DFT results

Hf4N3(100) surface (space group I4/mmm, no. 139), 9.0 Å thick layer
functional: PET-MAD-S 1.6 (machine-learned potential)
surface energy: 1.8 J/m2

B2NP(11-20) surface (space group R3m, no. 160), 7.3 Å thick layer
functional: LDA
remark: doubtful: it includes the strain energy of another functional's geometry
surface energy: 0.9 J/m2